Within PBE+D3(BJ), rhombohedral SbI3 (pressure: 4 GPa) is found to have a calculated band gap E_g of 1.8 eV. Measurements on SbI3 (R-3) at ambient pressure find a band gap of 2.3 eV. In2Ga3P5 (R3m) (-2.25% biaxial strain in the (0001) plane) was studied in DFT-PBEsol, where its mean atomic volume equals 21 Å^3/atom.